Calculated properties

crystal & space group & case & theory & remark & result & observed \\
\hline
Ti2WVO8 & Cmmm & - & r²SCAN & not the ground state & theoretical band gap 0.00 eV & - \\
HgZnSeTe & R3m & +2.4% biaxial strain in the (0001) plane & r2SCAN+D3(BJ) & doubtful: so small a gap may close between the k-points & theoretical band gap 0.05 eV & - \\
PtNi$_3$Si$_8$ & #65 & - & PET-OMat-S (machine-learned potential) & - & bulk modulus 141 GPa & - \\
Ge$_3$SiO$_8$ & #12 & - & PBE & - & lattice constant a 8.825 Å; lattice constant b 5.712 Å; lattice constant c 4.428 Å; density 5.565 g/cm³; mean distance to the nearest neighbour 1.842 Å; β of the conventional cell 90.22 ° & - \\
hcp palladium & - & - & PBEsol & doubtful & mean Fermi velocity 2.319 10⁵ m/s & - \\
PbSiP2 & R3m & - & rVV10 & - & volume 26.7 Å³ per atom & - \\
InAlO3 & R3m & on the lattice of GaAlO3 & PBEsol & - & bulk modulus 334 GPa & - \\
In$_3$AlO$_6$ & #146 & - & SevenNet-0 (machine-learned potential) & - & elastic constant C44 59.82 GPa; Poisson's ratio (Hill average) 0.323; longitudinal speed of sound in a polycrystal 6.167 km/s; transverse speed of sound in a polycrystal 3.151 km/s; elastic Debye temperature 458.9 K & - \\
Cs2ClBr & R-3m & - & revPBE & - & mean electronic relative permittivity 2.401 & - \\
TaWC$_2$ & #123 & +1.2% (001) biaxial strain & PBEsol & without LO-TO splitting & highest zone-center phonon 644 cm⁻¹ & - \\
lutetium oxysulphide & #164 & lattice parameters set to La$_2$O$_2$S values & PBE & - & mean distance to the nearest neighbour 2.434 Å; mean distance from the Lu site to its 4 nearest neighbours 2.378 Å & - \\
IrCo2Al & P4/mmm & - & LDA & doubtful & magnetic moment 0.08 μB per atom & - \\
GaIn$_2$N$_3$ & #63 & - & PET-MAD-S 1.6 (machine-learned potential) & doubtful: it includes the strain energy of another functional's geometry & formation energy -0.12 eV per atom & - \\
CsAuAgCl$_3$ & #40 & - & PBE & - & formation energy -0.88 eV per atom & - \\
diantimony trisulfide & - & two-dimensional structure, lattice parameters set to Sb$_2$Se$_3$ values & HSE06@PBE & - & electron affinity 4.35 eV & - \\
Al₂GaInP₄ & Cm, No. 8 & - & LDA & - & hole mass (harmonic mean over directions) 0.265 m_e & - \\
CaMnInF$_7$ & #15 & - & PBE+U & - & largest spin moment on one atom 4.670 μB & - \\
Ni$_2$GeSi & #26 & -3.6% [100] uniaxial strain & PBE & - & density of states at the Fermi level 0.310 states/eV per atom & - \\
ZrAl & P4/mmm & -0.8% uniaxial strain along [001] & revTPSS & - & volume 18.9 Å³ per atom & - \\
La$_2$IrIn$_8$ & #123 & - & PET-OMat-S (machine-learned potential) & - & formation energy -0.45 eV per atom & - \\
Ga$_5$Al$_3$Se$_8$ & #156 & +1% (0001) biaxial strain & PBE+D3(BJ) & - & lowest optical phonon at the zone centre (negative if imaginary) 13.54 cm⁻¹ & - \\
rhombohedral ScCuO$_2$ & - & - & r2SCAN+D3(BJ) & without LO-TO splitting & highest zone-center phonon 709 cm⁻¹ & - \\
NiN$_6$H$_{12}$O$_4$ & #12 & +1.2% [010] uniaxial strain & rev-vdW-DF2 & - & volume 8.2 Å³ per atom & - \\
Ge$_2$Sn & #156 & -2.25% (0001) biaxial strain, out-of-plane dimension fixed & LDA & - & density of states within about 0.4 eV of the Fermi level 0.158 states/eV per atom & - \\
Sc$_3$BPb & #221 & +1.5% shear deformation between [110] and [001] & SevenNet-0 (machine-learned potential) & - & energy relative to the unstrained cell 0.167 meV/atom; shear stress 0.173 GPa & - \\
Y2AlN3 & P-3m1 & at 8 GPa & r2SCAN+rVV10 & - & hole mass (harmonic mean over directions) 0.432 m_e & - \\
In2Ga2AlP5 & C2 & C2 order & PBEsol & doubtful: it relaxed to a cell whose proportions differ from the given one's by over 8% & formation energy -0.34 eV per atom & - \\
YNbN$_2$S & #187 & +1% [0001] uniaxial strain & PBE & - & volume 15.1 Å³ per atom & - \\
tantalum(IV) carbide & #194 & wurtzite input cell & PBEsol & - & density 12.45 g/cm³; mean distance to the nearest neighbour 2.129 Å; lattice constant a 3.688 Å; lattice constant c 4.370 Å; shortest distance from Ta to another atom 2.129 Å & TaC (fcc, Fm-3m): density 14.5 g/cm³ \\
strontium titanium trioxide & #74 & -0.8% (001) biaxial strain & MACE-MPA-0 (machine-learned potential) & - & energy relative to the unstrained cell 1.687 meV/atom; mean in-plane stress, positive in tension -2.767 GPa & - \\
AgCuO4 & Imma & +2% uniaxial strain along [010], other dimensions held & MACE-MPA-0 (machine-learned potential) & - & energy relative to the unstrained cell 1.388 meV/atom; uniaxial stress, positive in tension 1.576 GPa & - \\
MgCdNF & #156 & P = 1.5 GPa & MACE-MPA-0 (machine-learned potential) & - & lowest optical phonon at the zone centre (negative if imaginary) 68.93 cm⁻¹ & - \\